DFT results

formula & space group & functional & remark & hole mass (harmonic mean over directions) [m_e] \\
\hline
orthorhombic TiHf$_{2}$O$_{6}$ & C222 & GGA-PBEsol & doubtful & 1.872 \\